{"formula": "Sc2TiInO6", "sg": "R3, No. 146", "case": "at 6 GPa", "xc": "DFT-r2SCAN", "density of states within about 0.2 eV of the Fermi level [states/eV per atom]": 0.345, "spin polarisation near the Fermi level [%]": 100, "largest spin moment on one atom [μB]": 0.777}
{"formula": "WPt4Ni3", "sg": "I4/mmm, No. 139", "xc": "DFT-PBEsol", "volume [Å³ per atom]": 13.4}
{"formula": "Mo8Cr", "sg": "I4/mmm", "case": "-2% biaxial strain in the (001) plane", "xc": "PET-OMAD-S (machine-learned potential)", "energy relative to the unstrained cell [meV/atom]": 17.41, "mean in-plane stress, positive in tension [GPa]": -9.596}
{"formula": "TiNb9", "sg": "P4/mmm, No. 123", "xc": "MS2", "calculated band gap [eV]": 0.00}